DFT results

OH-terminated amorphous SiO2 (4.1 OH nm⁻²), reaction [C2H3O2]* + Ru(EtCp)2 → EtCp* + [C2H3O2]Ru(EtCp) (Ru(EtCp)2 = bis(ethylcyclopentadienyl)ruthenium) at a full inhibitor layer of acetic acid (bound by AcOH + OH* → C2H3O2* + H2O; 3.4 per nm²), less one molecule per cell,, supercell area 1.45 nm², p_gas = 10 Pa by transition-state theory on ωB97M-V//r²SCAN+rVV10 (remark: not checked against measurements; from a constrained structure, not a true saddle; one patch of a glass that a learned potential made; the slab has a lower form; with estimated vibrations) => log10 of the rate constant from the adsorbed state in s⁻¹ at 250 °C -19.9
β-Si3N4(0001) surface terminated with 6.0 OH nm⁻² and 6.0 NH nm⁻², reaction aniline → NHPh* + H* (by N-H scission, opening one of the surface's Si-N bonds), supercell area 1.50 nm², p_gas = 10 Pa by transition-state theory on ωB97M-V//r²SCAN+rVV10 (remark: r2SCAN+rVV10 missed its lab check on sticking probabilities; the slab has a lower form; with estimated vibrations) => log10 of the rate constant from the adsorbed state in s⁻¹ at 250 °C -15.2
amorphous HfO2 with 6.7 OH per nm², reaction O-H* + HfCpCl3 → O-Hf(C5H5)Cl2* + HCl (HfCpCl3 = trichloro(cyclopentadienyl)hafnium), 1.19 nm² cell, gas at 10 Pa by transition-state theory on optB88-vdW//r²SCAN+rVV10 (remark: r2SCAN+rVV10 missed its lab check on sticking probabilities; from a constrained structure, not a true saddle; one patch of a glass that a learned potential made; with estimated vibrations) => log10 of the rate constant from the adsorbed state in s⁻¹ at 250 °C 3.5
bare W(110) slab, reaction MoCl5 → MoCl5* (between the inhibitors) at a full inhibitor layer of butylamine (bound by BuNH2 → C4H10N* + ½ H2; 6.1 per nm²), less one molecule per cell,, supercell area 1.48 nm², p_gas = 10 Pa by transition-state theory on optB88-vdW//r²SCAN+rVV10 (remark: not checked against measurements; from a constrained structure, not a true saddle; the adsorbed precursor is ionized, so this holds only at about one per cell; the top may be a constrained point on the way into the layer; with estimated vibrations) => log10 of the rate constant from the adsorbed state in s⁻¹ at 400 °C 5.4